bond scission of adsorbed CH3CH2O that gives CH3CHO* and H* on nickel (111) | r2SCAN+rVV10//rev-vdW-DF2 (remark: not checked against measurements) | ΔEr (each adsorbed species calculated separately) 0.37 eV
MoSi2(110) surface step SiHBr3(a) → SiHBr2(a) + Br(a) (tetragonal phase, Mo/Si-terminated) | r2SCAN+rVV10//rev-vdW-DF2 (remark: not checked against measurements) | ΔEr (each adsorbed species calculated separately) -0.39 eV
reaction SiH3Cl* → SiH3* + Cl* on Si-terminated CoSi2(111) precovered with 6.3 CH2CHCH2 per nm², slab area 1.12 × 10⁻¹⁴ cm² per cell | r2SCAN+rVV10//rev-vdW-DF2 (remark: not checked against measurements; the surface itself rearranges; the layer rearranges into a higher form than its reference, and a lower one may exist; the search may have missed a lower arrangement of the layer) | ΔEr (each adsorbed species calculated separately) 0.58 eV
α-phase Al2O3(0001) surface after hydroxylation, with an areal density of bridging OH of 15.3 nm⁻², reaction O-H* + Ni(acac)2 → O-Ni(acac)* + Hacac (first ligand exchange), slab model with a 1.37 nm² lateral cell | rev-vdW-DF2//r2SCAN+rVV10 (remark: not checked against measurements) | reaction energy after desorption of the gaseous product, relative to the separated reactants 0.91 eV | reaction energy at the most stable site found, from separated reactants to separated products 0.72 eV | reaction energy to the adsorbed product state, referenced to the separated reactants, before desorption -0.07 eV | desorption energy E_des (gaseous product) 0.98 eV
the reaction cyclo[C(CH3)CH2CH2CHCH]* → MeCpH* + H* on Ir(100), MeCpH: 1-methylcyclopentadiene | optB88-vdW//rev-vdW-DF2 (remark: not checked against measurements) | ΔEr (each adsorbed species calculated separately) -0.80 eV
fragmentation of surface-bound CH3C(CH3)NCCH2 into CH3CCH3 and CH2CN adsorbates on NiSi(010) (Ni and Si in the terminating layer, unit cell edges b < a < c) | rev-vdW-DF2 (remark: not checked against measurements) | ΔEr (each adsorbed species calculated separately) -0.22 eV
a-As2Se3, reaction As-As + H2 → As-H + H-As of one molecule with one As-As bond, averaged over 2 representative bonds | r2SCAN+rVV10 (remark: this method missed its lab check on reaction energies; a learned potential made the glass; many such bonds gave no path) | ΔE_rxn (vs. free molecule + empty glass, negative = favourable) 0.51 eV
the reaction HfHCpCl* → HfCpCl* + H* on Hf/N-terminated HfN(100) | rev-vdW-DF2 (remark: this method puts whole depositions too far uphill) | ΔEr (each adsorbed species calculated separately) 0.62 eV
borophosphosilicate glass (Si28B6P4O75, B:P:Si = 3:2:14), reaction Si-O + HBr → Si-Br + H-O of one molecule with one Si-O bond, averaged over 3 representative bonds | rev-vdW-DF2 on r2SCAN+rVV10 geometries (remark: the same calculation in r2SCAN+rVV10 missed its lab check on reaction energies; the glass is a bond-switching model; at some sites the attacked bond doesn't fully break) | ΔE_rxn (vs. free molecule + empty glass, negative = favourable) 1.09 eV
reaction Ti(cyclo[CCHCHCHCH])* → Ti* + cyclo[CCHCHCHCH]* on Al-terminated γ-TiAl(110) precovered with 15.3 Al per nm², slab area 1.37 × 10⁻¹⁴ cm² per cell | optB88-vdW//rev-vdW-DF2 (remark: this method puts whole depositions too far uphill; the surface itself rearranges; the layer rearranges into a higher form than its reference, and a lower one may exist) | ΔEr (each adsorbed species calculated separately) 2.27 eV
elementary step CF3C(O)CCO* + * → CC(CF3)O* + CO* on Rh(100) | rev-vdW-DF2 (remark: not checked against measurements) | ΔEr (each adsorbed species calculated separately) -0.71 eV
otherwise H-covered Si(001)-2×1, reaction AsHC(CH3)3* → AsH2* + CH2C(CH3)2(g) (β-hydride elimination; the group's β H atom goes to the As atom that bore the alkyl) at the two atoms of one dimer (Si-AsHC(CH3)3 and Si-H), 2.36 nm² cell | HSE06-D3(BJ)//r2SCAN+rVV10 with a CCSD(T) cluster correction (remark: not checked against measurements) | reaction energy with products at infinite separation 1.14 eV | ΔE_rxn (adsorbed products, before desorption) 0.90 eV | desorption energy E_des (gaseous product) 0.24 eV
decomposition of CH3CH2I* into C2H5* and I* over Ru(0001) with MeCp preadsorbed at 1.9 × 10¹⁴ cm⁻², slab area 1.59 × 10⁻¹⁴ cm² per cell | rev-vdW-DF2 (remark: not checked against measurements) | ΔEr (each adsorbed species calculated separately) -1.64 eV
dissociation of adsorbed CH3C(CH3)NCH into adsorbed CH3C(CH3)N and CH on the Al-terminated NiAl(100) surface | RPBE//rev-vdW-DF2 (remark: not checked against measurements) | ΔEr (each adsorbed species calculated separately) -1.09 eV
ε-TaN(10-11) surface reaction N2H4(ad) + I(ad) → NH2NH(ad) + HI(ad) (N termination) | r2SCAN+rVV10//rev-vdW-DF2 (remark: not checked against measurements) | ΔEr (each adsorbed species calculated separately) 1.18 eV
H2O2* → 2 OH* on Cl-precovered Mo(110) (8.9 Cl/nm²), slab area 1.12 × 10⁻¹⁴ cm² per cell | optB88-vdW//rev-vdW-DF2 (remark: not checked against measurements; an adsorbed state may be short-lived; only a state on top of the layer, and a chemisorbed one may have been missed; the layer rearranges into a higher form than its reference, and a lower one may exist) | ΔEr (each adsorbed species calculated separately) -4.62 eV
Al(CH3)2ClI* → Al(CH3)ClI* + CH3* on the Al/Cu-terminated η2-CuAl(001) surface, indexed with b < c < a | RPBE//rev-vdW-DF2 (remark: this method puts whole depositions too far uphill) | ΔEr (each adsorbed species calculated separately) -0.50 eV
otherwise clean InN(10-10), reaction OH* + H* → O* + H2(g) (elimination from an adsorbed fragment; the group's H leaves with the other site's H) at two bonded surface atoms (In-OH and N-H), 1.61 nm² cell | RPBE//r2SCAN+rVV10 (remark: not checked against measurements; the path's product lies well above the lowest; the surface rearranged as it relaxed) | reaction energy with products at infinite separation 4.48 eV
otherwise clean GaP(110), reaction H2(g) + CH3* → H* + CH4(g) (exchange with a surface group; the molecule's H atom bonds to the surface group's C atom, and the rest of the molecule stays on the surface) at a surface Ga atom, a neighbouring P bears H, 1.25 nm² cell | RPBE//r2SCAN+rVV10 (remark: not checked against measurements) | ΔE from infinitely separated reactants to infinitely separated products -0.24 eV | ΔE_rxn from separated reactants to products still adsorbed on the surface -0.07 eV | desorption energy of the gaseous byproduct -0.17 eV
amorphous Ta3N5, reaction Ta-N + NH3 → Ta-NH2 + H-N of one molecule with one Ta-N bond, at one 2.08 Å bond picked as typical, with the attacked Ta bonded to 6 N, and the leaving N to 4 Ta at angles of 99°, 103° and 110° to the bond | rev-vdW-DF2 on r2SCAN+rVV10 geometries (remark: the same calculation in r2SCAN+rVV10 missed its lab check on reaction energies; a learned potential made the glass; other bonds change too; the search is unsure in glasses with a metal; the molecule splits at another bond first; the attacked bond doesn't fully break; the search may have missed a lower form) | ΔE_rxn (vs. free molecule + empty glass, negative = favourable) 1.54 eV
the reaction Zr(CH3CH(CH2)CH3)Br3* + H* → ZrBr3* + CH3CH(CH3)CH3* on Al-terminated D023-ZrAl3(110) | rev-vdW-DF2 (remark: this method puts whole depositions too far uphill) | ΔEr (each adsorbed species calculated separately) 0.12 eV
carbon-doped oxide (SiCOH) with one CH3 per Si (amorphous Si22C22O33H66 model), reaction Si-CH3 + H2S → Si-SH + CH4 of one molecule with one Si-CH3 bond, for one 1.84 Å Si–C bond selected for low transition-state energy, attacked Si coordinated by 3 O and 1 C, leaving C by 3 H and 1 Si, at 111°, 111° and 112° to the breaking bond | r2SCAN on r2SCAN+rVV10 geometries (remark: the same calculation in r2SCAN+rVV10 missed its lab check on reaction energies; the glass is a bond-switching model) | reaction energy (relative to the gas-phase molecule and pristine glass, by-product in the gas phase, negative if exothermic) -0.65 eV
a-La2Hf2O7, reaction La-O + H2O → La-OH + H-O of one molecule with one La-O bond, at one 2.5 Å La–O bond chosen for a low-energy product, with the attacked La bonded to 7 O and the leaving O bonded to 2 Hf and 1 La at 105° and 108° to the bond | r2SCAN on r2SCAN+rVV10 geometries (remark: the same calculation in r2SCAN+rVV10 missed its lab check on reaction energies; a learned potential made the glass; other bonds change too; the search is unsure in glasses with a metal; the attacked bond doesn't fully break; the energy may include a settling of the glass) | ΔE_rxn (vs. free molecule + empty glass, negative = favourable) -1.55 eV
CHOH* → HCO* + H* on Al/Cu-terminated θ-CuAl2(101) | RPBE//rev-vdW-DF2 (remark: not checked against measurements; the surface itself rearranges) | ΔEr (each adsorbed species calculated separately) -0.31 eV
Ge(111) whose top-layer Ge atoms each carry one H, etch step (*Ge)SiBr3 + Br(g) → *Ge• + SiBr4(g) (Br• breaking the last Si-Ge back bond, from the Si side), periodic surface cell, 1.25 nm² in area | rev-vdW-DF2//r2SCAN+rVV10 (remark: not checked against measurements; without the halogen atom's spin-orbit coupling) | reaction energy from the separated reactants to the separated products, at the best site found -1.06 eV
a-Zr2Al2O7, reaction Al-O + HCl → Al-Cl + H-O of one molecule with one Al-O bond, one scissile bond (1.78 Å, chosen for a low TS), attacked Al center bound to 4 O, leaving-group O to 1 Al and 2 Zr at 93° and 104° to the scissile bond | r2SCAN on r2SCAN+rVV10 geometries (remark: the same calculation in r2SCAN+rVV10 missed its lab check on reaction energies; a learned potential made the glass; other bonds change too; the search is unsure in glasses with a metal; the molecule falls apart with no barrier; the attacked bond doesn't fully break) | ΔE_rxn (vs. free molecule + empty glass, negative = favourable) 0.30 eV
I loss from adsorbed cyclo[C(CH3)(SiI)CHCHCHCH] to give adsorbed cyclo[C(CH3)(Si)CHCHCHCH] and adsorbed I on Sc/Si-terminated ScSi(010) (axes ordered c < a < b) | r2SCAN+rVV10//rev-vdW-DF2 (remark: not checked against measurements) | ΔEr (each adsorbed species calculated separately) -2.71 eV
the reaction SiHI2* → SiI2* + H* on Si-terminated Mo5Si3(110) | optB88-vdW//rev-vdW-DF2 (remark: not checked against measurements) | ΔEr (each adsorbed species calculated separately) -0.18 eV
pristine anatase TiO2(001), etch step *Ti + *OH + HCl(g) → *Ti-Cl + H2O(g) (HCl turning OH into H2O; once the site has reacted with 1 HCl), periodic surface cell, 1.28 nm² in area | rev-vdW-DF2//r2SCAN+rVV10 (remark: not checked against measurements; other bonds change too; the surface is metastable, as it has a lower form) | reaction energy to the adsorbed products, referenced to the separated reactants, excluding desorption -1.91 eV
a-SnO2, reaction Sn-O + CH3OH → Sn-OCH3 + H-O of one molecule with one Sn-O bond, single reaction site picked for a low TS: breaking bond 1.93 Å, first shell of attacked Sn 5 O, first shell of leaving O 2 Sn, angle at leaving atom 141° | r2SCAN+rVV10 (remark: this method missed its lab check on reaction energies; a learned potential made the glass; other bonds change too; the search is unsure in glasses with a metal; the attacked bond doesn't fully break) | ΔE_rxn (vs. free molecule + empty glass, negative = favourable) 0.61 eV
reaction Si3H8* → SiH3SiH2* + SiH3* on Si-terminated tetragonal WSi2(112) precovered with 4.8 CH3 per nm², slab area 1.24 × 10⁻¹⁴ cm² per cell | r2SCAN+rVV10//rev-vdW-DF2 (remark: not checked against measurements; the layer rearranges into a higher form than its reference, and a lower one may exist) | ΔEr (each adsorbed species calculated separately) 0.38 eV
carbon-bridged OSG (SiCOH) with bridging CH2:O = 1:3 (model Si32C16O48H32), reaction Si-O + H2S → Si-SH + H-O of one molecule with one Si-O bond, single typical site: bond length 1.63 Å, Si under attack with 4 O neighbors, departing O with 2 Si neighbors and a bond angle of 144° | PBE0-D3(BJ) on r2SCAN+rVV10 geometries (remark: the same calculation in r2SCAN+rVV10 missed its lab check on reaction energies; the glass is a bond-switching model) | ΔE_rxn (vs. free molecule + empty glass, negative = favourable) 1.96 eV